First-principles data

formula; space group; case; theory; mean bond length at the As site for 3-fold coordination [Å]
SbAsS2I2; Pmc21; 4 + 4 superlattice; PBE+D3(BJ); 2.471